Calculated properties

Crystal & Space group & System & Method & Remark & Work function [eV] \\
\hline
NiCuTe & No. 216 & (110) face, 6.1 Å thick film & PBEsol & - & 4.9 \\
Pd$_{2}$Cu$_{7}$ & No. 162 & (11$\bar{2}$0) face, 6.8 Å thick film & HISS & doubtful & 4.6 \\
plutonium & No. 70 & (010) face, 12.4 Å thick film & HSE06 & - & 3.3 \\
TiTaAl$_{2}$C$_{4}$ & No. 12 & (010) face, 7.7 Å thick film & r²SCAN & - & 4.8 \\
YbIr & - & thin (110)-oriented layer, thickness ~12 Å, Ag replacing the outermost Ir atoms & r²SCAN & - & 3.4 \\
La$_{2}$Ir & - & thin (10$\bar{1}$0)-oriented layer, thickness ~11 Å, Lu replacing the outermost La atoms & HSE06 & - & 3.0 \\
MoCS & No. 36 & (010) face, 10.1 Å thick film & r²SCAN & - & 4.7 \\
IrCo$_{3}$Ni$_{2}$ & No. 156 & (11$\bar{2}$0) face, 7.7 Å thick film & HSE06 & - & 4.3 \\
Zr$_{6}$PdSe$_{2}$ & - & thin (10$\bar{1}$0)-oriented layer, roughly 13 angstroms thick, using the ordered phase's crystallographic axes, outermost zirconium atoms replaced by hafnium & HISS & doubtful: this k-mesh is coarse for a metal & 3.8 \\
LaPtAuSi$_{2}$ & - & thin (100)-oriented layer, roughly 11 angstroms thick, using the ordered phase's crystallographic axes, outermost gold atoms replaced by copper & PBEsol & - & 4.0 \\
WSnS$_{4}$ & No. 8 & freestanding sheet, 2L & rMS-RPBEl & - & 5.8 \\
Ti$_{4}$Fe$_{2}$As$_{3}$ & - & thin (010)-oriented layer, ~11 Å slab cut parallel to the {10-10} planes of the hexagonal parent structure & optPBE-vdW & - & 4.1 \\
Sc$_{3}$RuPt$_{2}$ & - & thin (10$\bar{1}$0)-oriented layer, film thickness ~12 Å, {211}-oriented with respect to the parent cubic axes, Pd in place of the outermost Pt & HSE06 & - & 3.2 \\
Ru$_{2}$PtNiAl$_{4}$ & No. 166 & (11$\bar{2}$0) face, 4.2 Å thick film & r²SCAN & - & 4.9 \\
CaPd$_{2}$GaGe & No. 129 & (100) face, 6.2 Å thick film & HSE06 & - & 3.8 \\
Zr$_{2}$MnRh & - & thin (110)-oriented layer, thickness ~11 Å, Ni replacing the outermost Mn atoms & HSE12 & - & 4.0 \\